Calculated properties

GaSb (gallium antimonide) (space group #216), intrinsic stacking fault on (111), under 3% tensile strain along the plane's normal, counting the work against that constant stress
functional: LDA on r²SCAN geometries
potential energy offset for electrons across the fault, cation-face side minus anion-face side: -0.024 eV

SiC (silicon carbide) (space group #216), intrinsic stacking fault on (111), under 2% tensile biaxial strain in the plane
functional: HSE06 on r²SCAN geometries
potential energy offset for electrons across the fault, cation-face side minus anion-face side: 0.290 eV

CdTe (cadmium telluride) (space group #216), intrinsic stacking fault on (111), under 2% compressive biaxial strain in the plane
functional: HSE06 on r²SCAN geometries
potential energy offset for electrons across the fault, cation-face side minus anion-face side: 0.005 eV

InN (indium nitride) (space group #186), extrinsic stacking fault on (0001)
functional: PBEsol on r²SCAN geometries
potential energy offset for electrons across the fault, cation-face side minus anion-face side: -0.246 eV

ZnS (zinc sulphide) (space group #186), extrinsic stacking fault on (0001)
functional: LDA on r²SCAN geometries
potential energy offset for electrons across the fault, cation-face side minus anion-face side: -0.011 eV

AlSb (aluminum antimonide) (space group #216), coherent twin boundary on (111), a rotation twin, under 3% tensile strain along the plane's normal, counting the work against that constant stress
functional: PBEsol on r²SCAN geometries
potential energy offset for electrons across the fault, cation-face side minus anion-face side: 0.001 eV

AlN (space group F-43m), inclusion of four hexagonally stacked layers on (111), both faces together
functional: LDA on r²SCAN geometries
potential energy offset for electrons across the fault, cation-face side minus anion-face side: 0.977 eV

InP (indium phosphide) (space group #186), extrinsic stacking fault on (0001)
functional: LDA on r²SCAN geometries
potential energy offset for electrons across the fault, cation-face side minus anion-face side: -0.022 eV

BeSe (beryllium selenide) (space group #216), twin lamella three spacings thick on (111), both faces together
functional: PBEsol on r²SCAN geometries
potential energy offset for electrons across the fault, cation-face side minus anion-face side: -0.015 eV

BeTe (beryllium telluride) (space group #216), coherent twin boundary on (111), a rotation twin
functional: PBEsol on r²SCAN geometries
potential energy offset for electrons across the fault, cation-face side minus anion-face side: -0.023 eV

InAs (space group F-43m), coherent twin boundary on (111), a rotation twin
functional: LDA on r²SCAN geometries
potential energy offset for electrons across the fault, cation-face side minus anion-face side: 0.008 eV

AlAs (aluminum arsenide) (space group #216), coherent twin boundary on (111), a rotation twin, under 3% compressive strain along the plane's normal, counting the work against that constant stress
functional: HSE06 on r²SCAN geometries
potential energy offset for electrons across the fault, cation-face side minus anion-face side: 0.038 eV

ZnSe (zinc selenide) (space group #216), intrinsic stacking fault on (111)
functional: HSE06 on r²SCAN geometries
potential energy offset for electrons across the fault, cation-face side minus anion-face side: 0.017 eV

GaAs (gallium arsenide) (space group #186), I2 stacking fault on (0001)
functional: PBEsol on r²SCAN geometries
potential energy offset for electrons across the fault, cation-face side minus anion-face side: 0.003 eV

ZnO (zinc oxide) (space group #186), I2 stacking fault on (0001), under 2% compressive biaxial strain in the plane
functional: HSE06 on r²SCAN geometries
potential energy offset for electrons across the fault, cation-face side minus anion-face side: -0.114 eV

GaN (space group P63mc), I3 (T2) stacking fault on (0001)
functional: HSE06 on r²SCAN geometries
potential energy offset for electrons across the fault, cation-face side minus anion-face side: -0.198 eV